Calculated properties

With ωB97X-D3(BJ), we obtain for the gas-phase reaction HfCpCl3 + C6H5OH → Hf(OC6H5)CpCl2 + HCl (second reactant: a molecular model of a phenolic hydroxyl; surface modeled: an oxidised carbon mask, or a resist) an activation entropy at 298 K and 1 bar (from separated reactants, singlet path) of -197.0 J/(mol K) and a zero-point contribution to the activation enthalpy (from separated reactants, singlet path) of -8.7 kJ/mol.

Calculations on a 3-atom Ta cluster on graphene (unreacted with the surface) with rev-vdW-DF2 (remark: the same calculation in r2SCAN+rVV10 missed its lab check) yield an energy of the heaped or upright form less the flat-lying form of 1.20 eV.

Calculations on orthorhombic (oIII, Pca2_1) HfO2 with 3.12% of its oxygen sites left vacant without charge compensation (single-domain (001)-oriented film, 0% biaxial strain, Hf32O62 supercell, axis 1 along the long axis, axis 3 along the polarization referenced to fluorite) with GGA-PBEsol (remark: not checked against measurements) yield an elastic constant C44 of 90 GPa, an elastic constant C55 of 92 GPa and an elastic constant C66 of 133 GPa.

Calculations on gaseous Rh(NMe2) (name: (dimethylamido)rhodium) with ωB97X-D3(BJ) yield a Hirshfeld charge on the Rh atom of 0.17 e, a Hirshfeld charge on the dimethylamido ligand of -0.17 e, a Hirshfeld spin population on the Rh atom of 1.61 and a Hirshfeld spin population on the dimethylamido ligand of 0.39.

With r²SCAN, we obtain for a Zn atom (bonded to 3 O; to 4 O without the defect; 2.35 Å from the defect) at an O vacancy holding one H (charge -1; as H on metal; the missing O was bonded to 2 In and 2 Zn; nearest metals Zn at 1.5 Å, In at 2.1 Å, In at 2.2 Å, Zn at 2.4 Å and In at 3.4 Å) in amorphous indium gallium zinc oxide with an atomic ratio of In:Ga:Zn = 2:1:1 (remark: such values missed their lab check; a learned potential made the glass; it may ionize in a larger cell; metals trap two of the electrons, and in HSE06 such forms are almost never as stable as charge +1) a quadrupole coupling C_Q of ⁶⁷Zn of 54.3 MHz and a field-gradient asymmetry η of 0.23.

Calculations on the reaction RuCp2 → C10H9Ru* + H* (by C-H scission, on the surface's metal atoms; RuCp2 = bis(cyclopentadienyl)ruthenium) at a full inhibitor layer of acetic acid (bound by AcOH → C2H3O2* + ½ H2; 5.6 per nm²), less one molecule per cell, on clean TiN(100) surface (supercell area of 1.78 nm²) with rev-vdW-DF2//r2SCAN+rVV10 (remark: not checked against measurements; other bonds change too) yield a reaction energy (from the separated reactants to the adsorbed products) of 0.81 eV.

Calculations on the reaction [C6H6N]* + Hf(NMe2)4 → NMe2* + [C6H6N]Hf(NMe2)3* (Hf(NMe2)4 = tetrakis(dimethylamido)hafnium) at a full inhibitor layer of aniline (bound by aniline + OH* → C6H6N* + H2O; 2.3 per nm²) on hydroxylated m-ZrO2(-111) with 4.5 × 10¹⁴ bridging OH/cm² (supercell area of 1.33 nm²) with ωB97M-V//r2SCAN+rVV10 (remark: not checked against measurements; in the adsorbed product the ligand only bridges to the surface) yield a reaction energy (from the separated reactants to the adsorbed products) of -1.03 eV.

With transition-state theory on HSE06-D3(BJ)//r2SCAN+rVV10 with a CCSD(T) cluster correction, we obtain for the etch step (*Si)(*SiH)2SiH + H2O(g) → (*Si)(*SiH)SiH(OH) + *SiH2 (H2O breaking the Si-Si chain bond) on H-terminated Si(110) (one H per surface Si atom) (in-plane cell area of 1.25 nm²) (remark: r2SCAN+rVV10 missed its lab check on barriers) a log10 of the rate of crossing the barrier in s⁻¹ (from the gas at 1 Torr, per free site, 25 °C) of -29.7, a log10 of the rate of crossing the barrier in s⁻¹ (from the gas at 1 Torr, per free site, 250 °C) of -15.9, a log10 of the rate of crossing the barrier in s⁻¹ (from the gas at 1 Torr, per free site, 600 °C) of -8.5 and a log10 of the rate constant of crossing the barrier in s⁻¹ (from the adsorbed state, 25 °C) of -23.1.

Calculations on lanthanum nickel dicarbide (LaNiC2) (Amm2) (r2SCAN-relaxed structure, a < b < c) with r²SCAN yield a mean Fermi velocity of 3.39 ×10⁵ m/s.

With rev-vdW-DF2, we obtain for chd (1,3-cyclohexadiene) adsorbed on Ru(10-11) (0.93 nm² cell, chd: 1,3-cyclohexadiene) (remark: not checked against measurements; a forced packing, past saturation) a mean adsorption energy per adsorbate (negative if bound) (4.3 per nm²) of -1.11 eV.

With PBE0-D3(BJ)/SMD//B3LYP-D4, we obtain for the aqueous-phase reaction between OH⁻ and SiH2(OH)–OSiH3 (hydrogen silsesquioxane cluster model) that breaks the Si–O bond (3 extra explicit H2O, [etchant] = 1 M, associative pathway) (remark: this method missed its lab check; the change with temperature is unreliable) a log10 of the Eyring rate per bond in s⁻¹ (80 °C, 1 mol/L of etchant) of 5.5.

With r2SCAN+rVV10, we obtain for a freestanding HfO2 membrane with (011) faces and 8 cation layers, derived from the polar oIII polymorph (Pca2_1) (polar axis [001], replacements of 3 O by 2 N, 1 per side per 37 Å² cell) (remark: not checked against measurements; the k-mesh can miss a band edge) an electron affinity (from the bulk band edge, polarization's positive face) of 0.81 eV and an electron affinity (from the bulk band edge, polarization's negative face) of 1.97 eV.

Calculations on gaseous NI2⁺ (triplet, cation of: nitrogen diiodide) with ωB97X-D3(BJ) (remark: a ground state's spin is unsure) yield a harmonic wavenumber (mode 1 of 3 in ascending order) of 137 cm-1, a harmonic wavenumber (mode 2 of 3 in ascending order) of 367 cm-1 and a harmonic wavenumber (mode 3 of 3 in ascending order) of 853 cm-1.

With HSE, we obtain for Sc-doped wurtzite GaN with Sc on 29.2% of cation sites (zero pressure, one Ga34Sc14N48 SQS, single-domain state) (remark: the same calculation in r2SCAN+rVV10 missed its lab check) a piezoelectric constant d33 of 9.1 pm/V, a piezoelectric constant d31 of -3.6 pm/V, a piezoelectric constant d15 of -3.0 pm/V and a piezoelectric constant d33,f of a clamped film (along c) of 5.78 pm/V.

Calculations on the gas-phase reaction In(iBu)3 → InH(iBu)2 + Me2C=CH2 with ωB97M-V//PBE0-D3(BJ) (remark: not checked against measurements) yield a reaction enthalpy at 298 K of 83.2 kJ/mol, a Gibbs energy of reaction at 298 K and 1 bar of 34 kJ/mol, a Gibbs energy of reaction at 500 K and 1 bar of -3 kJ/mol and a Gibbs energy of reaction at 700 K and 1 bar of -41 kJ/mol.

With r2SCAN+rVV10//rev-vdW-DF2, we obtain for the bond scission of adsorbed AlH(CH3)I that gives AlHI* and CH3* on the Al-terminated (110) surface of Al3Ti (remark: this method puts whole depositions too far uphill) a reaction energy (each species adsorbed separately) of 0.49 eV.

With scalar-relativistic CCSD(T), we obtain for a two-atom system of uncharged Li and As in free space (zero of energy at infinitely separated atoms, lowest electronic state obtained) (remark: not checked against measurements) an interaction energy (0.35 Å apart) of 573.5 eV, an interaction energy (0.4 Å apart) of 419.3 eV, an interaction energy (0.45 Å apart) of 314.1 eV, an interaction energy (0.5 Å apart) of 237.5 eV, an interaction energy (0.6 Å apart) of 137.0 eV and an interaction energy (0.7 Å apart) of 80.98 eV.

Calculations on S bound to the Cu vacancy in copper dialuminide (CuAl2) (I4/mcm) (S adjacent to 5 Al and 1 Cu, one Al_Cu antisite formed by Al vacating its own site, E_f(vacancy) included, reference states: S2 gas for S, the pure element for removed Cu) with r2SCAN+rVV10 on rescaled r2SCAN geometries (remark: not checked against measurements) yield a solution energy (without zero-point energy) of 0.26 eV and a solution energy (with zero-point energy from r2SCAN) of 0.28 eV.

Calculations on the gas-phase dissociation GeMe3(NEtMe) → GeMe3 + NEtMe with PBE0-D3(BJ)//ωB97X-D3(BJ) (remark: not checked against measurements) yield a bond dissociation energy at 0 K of 3.04 eV.

With RPBE ΔSCF on r2SCAN+rVV10 geometries, we obtain for a C atom (in C10H9Co2O4; bonded to C and 2 Co, and to 2 Ru of the surface) of reacted dicobalt hexacarbonyl tert-butylacetylene (split into C10H9Co2O4 (on Al and Ru), 2 × CO (on Ru) and H (on Ru)) on clean RuAl(110) surface (adsorption density 1.00 nm⁻²) (remark: not checked against measurements; other products may be lower) a core-level C 1s binding-energy shift (relative to C bonded to H, C and 2 Co in gaseous CCTBA, after adding the adsorbate-free surface's work function) of -1.38 eV.

Calculations on Cr(CO)6 on an otherwise clean Cu(111) surface (associative (non-dissociative) adsorption at 1.14 nm⁻²) with r2SCAN+rVV10 (remark: at best metastable, as a reacted form is lower in r2SCAN+rVV10) yield a net Bader charge on the adsorbate of -0.07 e and a work function change on adsorption of -0.31 eV.

Calculations on interstitial Cl in GeAsSe (Pnna) with r2SCAN+rVV10 with HSE06 band edges (remark: a lower state may be missing; such peaks were too low in GaN) yield an emission peak if radiative (hole capture at charge -1) of 0.75 eV.

With PBEsol on HSE06 geometries, we obtain for a Ge–F defect pair (Ge_{Si}–F_{i}) in quartz (silicon(IV) oxide) (P3221) (charge 0, spin 1/2, about C1 symmetry, nucleus: O with 1 Si at 1.67 Å and 1 Ge at 1.97 Å, with the most spin) (remark: HSE06, which gave the structure, may spread the hole too far) an isotropic ¹⁷O hyperfine coupling a of -28.8 MHz, an axial ¹⁷O hyperfine coupling b (A∥ = a + 2b) of -97.1 MHz, a quadrupole coupling eQVzz/h of ¹⁷O of -8.14 MHz and a net spin on the atom (in its Voronoi cell) of 0.602 electrons.

Calculations on an O atom (bonded to 1 In, 1 Ga and 2 Zn; 3.17 Å from the defect) at interstitial H (charge -1; as H on metal; nearest metals Zn at 1.8 Å, In at 1.8 Å, Ga at 2.6 Å, Zn at 2.9 Å and Zn at 3.0 Å) in amorphous indium gallium zinc oxide with an atomic ratio of In:Ga:Zn = 1:3:2 with r²SCAN (remark: not checked against measurements; a learned potential made the glass; usually not the lowest form at this charge; without the cell's charged background, about 0.2 eV higher per unit of positive charge; with the core hole its sign may differ) yield an initial-state O 1s binding-energy shift (relative to its element's mean in the defect-free film) of -0.27 eV and an initial-state O 1s binding-energy shift (relative to the same atom without the defect) of -0.07 eV.

With ωB97M-V//ωB97X-D3(BJ), we obtain for gaseous GaOBr (name: bromooxogallium) a O 2p share of the orbital emptied by vertical ionization of 87 %, a Ga 4p share of the orbital emptied by vertical ionization of 8 % and a root-mean-square radius of the orbital emptied by vertical ionization of 1.1 Å.

Calculations on H interstitial in amorphous In-Ga-O (In:Ga = 2:1) (mean value over the sites) with HSE (remark: a learned potential made the glass; not checked against measurements; the RPA puts such levels lower in energy; some of its traps are shallow in r2SCAN, and may ionise in a larger cell) yield a transition level below conduction band (+1/-1) of -1.00 eV and a transition level below conduction band (+1/-1, after any downhill hop at each charge) of -1.01 eV.

With r²SCAN, we obtain for a Zn atom (bonded to 4 O; to 5 O without the defect; 3.53 Å from the defect) at an O vacancy (charge +2; the missing O was bonded to 2 In and 1 Ga; nearest metals In at 2.2 Å, In at 2.5 Å, Ga at 3.0 Å, Ga at 3.1 Å and In at 3.3 Å) in amorphous In-Ga-Zn oxide (In:Ga:Zn = 3:1:2) (remark: not checked against measurements; a learned potential made the glass; includes a lasting rearrangement of the glass; without the cell's charged background, about 0.2 eV higher per unit of positive charge; with the core hole its sign may differ) an initial-state Zn 1s binding-energy shift (relative to its element's mean in the defect-free film) of 0.43 eV and an initial-state Zn 1s binding-energy shift (relative to the same atom without the defect) of 0.24 eV.

Calculations on rhodium aluminide (RhAl) (Pm-3m) with r²SCAN yield a Bader charge of Rh (on the site beside 8 Al and 6 Rh) of -2.07 e and a Bader charge of Al (on the site beside 8 Rh and 6 Al) of 2.07 e.

Calculations on an O atom (bonded to 2 In, 1 Ga and 1 Zn; 3.62 Å from the defect) at interstitial H (charge +1; as a hydroxyl; nearest metals In at 2.6 Å, In at 2.7 Å, Zn at 3.0 Å, Zn at 3.6 Å and Zn at 3.8 Å) in underdense amorphous InGaZnO4 of density 4.75 g/cm³ with HSE06 on r2SCAN geometries (remark: such values missed their lab check; a learned potential made the glass) yield a quadrupole coupling C_Q of ¹⁷O of -4.31 MHz.

Calculations on NH3 adsorbed on AlN(10-10), with one F on each top Al and one H on each top N (coverage 1.08 per nm², intact) with RPBE-D3//r2SCAN+rVV10 (remark: not checked against measurements) yield an adsorption energy (negative if bound) of -0.61 eV.

With r2SCAN+rVV10//rev-vdW-DF2, we obtain for the dissociation of adsorbed CH2CNHC into adsorbed CH2CNC and H on Ni(111) (remark: not checked against measurements) a reaction energy (each species adsorbed separately) of -0.09 eV.

Calculations on a Si–O defect pair (Si_{Al}–O_{i}) in alpha-aluminum(III) oxide (R-3c) (lowest-energy structure taken separately for each charge) with DD-r2SCAN (remark: not checked against measurements) yield a relaxation volume (charge -1, Fermi level at the valence band top) of 7.2 Å³, a relaxation volume (charge -1, Fermi level at the conduction band bottom) of -0.8 Å³, a slope of the formation energy with tensile biaxial strain in the (001) plane (charge -1, Fermi level at the valence band top) of -370 meV/%, a slope of the formation energy with tensile strain under uniaxial stress along [100] (charge -1, Fermi level at the valence band top, minimum over orientations) of -153 meV/% and a slope of the formation energy with tensile strain under uniaxial stress along [100] (charge -1, Fermi level at the valence band top, maximum over orientations) of -101 meV/%.